First-principles data

| Formula | Space group | Case | Theory | Remark | Result | experiment |
|---|---|---|---|---|---|---|
| Zn3SiO5 | P4/nmm | - | SevenNet-l3i5 (machine-learned potential) | - | V/N 11.0 Å³/atom | - |
| zirconium titanium silicide (ZrTiSi2) | Pmn21 | (100) surface plane, 7.5 Å thick film | LDA | - | vacuum work function 4.00 eV | - |
| GdLuO3 | Pnma | - | HSE | - | theoretical electronic band gap 5.84 eV | - |
| orthorhombic MgSiN2 | Pna21 | (100) surface plane, 5.3 Å thick film | PBE+D3 | doubtful: it includes the strain energy of another functional's geometry | surface energy σ 2.16 J/m² | - |
| lead sulfide (PbS) | I4/mmm | phosphorus on the sulfur site, (001)-oriented, in-plane biaxial strain of -0.5%, 1 of 16 sites doped | MACE-MPA-0 (machine-learned potential) | - | energy of substitution 1.64 eV | - |
| orthorhombic Sb2Se3 | - | arsenic on the selenium site (3-fold site), As doping level: 8.33% | PBE+D3 | - | theoretical largest gap near EF 0.442 eV; theoretical energy gap between occupied and unoccupied states 0.000 eV | undoped Sb2Se3 (orthorhombic, Pnma): band gap 1.2 eV (0 K, approximate) |
| epsilon-FeSi | P213 | (001) surface plane, 4.5 Å thick film | SCAN | doubtful | theoretical electronic band gap 0.33 eV | bulk FeSi (cubic, P213): band gap 0.06 eV (approximate, below 100 K; gap closes at higher temperature) |
| hcp Zr | - | (10-10) surface plane, 16.5 Å thick film | GGA-PBEsol | - | surface energy σ 1.82 J/m² | Zr (α (hcp), P63/mmc): mean surface energy 1.9 J/m² |
| magnesium indium aluminum oxide (MgInAlO4) | Imma | neutral indium monovacancy, 28-atom supercell, referenced to the pure elements | MACE-MPA-0 (machine-learned potential) | - | ΔEf 7.63 eV | - |
| Au | I4/mmm | substitutional lithium, (001)-oriented, in-plane biaxial strain of +1.6%, 1 of 27 sites doped | GGA-PBEsol | - | a-axis lattice constant 2.931 Å; unit-cell parameter c 3.933 Å; average distance from the impurity site to the 12 nearest atoms 2.846 Å; relative change in volume per atom -0.698 % | - |
| zirconium molybdenum nitride (Zr3MoN4) | P-6m2 | (11-20) surface plane, 6.2 Å thick film | r²SCAN | doubtful: it includes the strain energy of another functional's geometry | surface energy σ 1.94 J/m² | - |
| WMoS4 | P-6m2 | Fe substituting for Mo, under +2% of biaxial strain in the (0001) plane, 1 in 4 | PBE+D3(BJ) | - | a-axis lattice constant 3.213 Å; unit-cell parameter c 11.96 Å; average distance from the impurity site to the 6 nearest atoms 2.343 Å; relative change in volume per atom -0.533 % | - |